Calculated properties

MgTi₃Pt₄ (space group Pmma, #51) by DFT-r2SCAN -> states at the Fermi level 0.55 per eV per atom
SrCuIrO₅ (space group C2/c, #15) by r2SCAN+U -> states at the Fermi level 0.043 per eV per atom
TiAs₂ (space group Pnma, #62) by DFT-r2SCAN -> states at the Fermi level 0.19 per eV per atom
Ba₂Zn₃Sn₄Ge (space group P4̄m2, #115) by DFT-r2SCAN -> states at the Fermi level 0.26 per eV per atom
AgGa₂Se₄ (space group P4̄2m, #111) by r2SCAN+rVV10 -> states at the Fermi level 0.48 per eV per atom
Sr2PtAg (space group P4/mmm) by DFT-r2SCAN -> states at the Fermi level 0.50 per eV per atom
BaHfZnAs3 (space group P21/m) by r2SCAN+rVV10 -> states at the Fermi level 0.38 per eV per atom
ZrVFe (space group Imma, #74) by DFT-r2SCAN -> states at the Fermi level 0.69 per eV per atom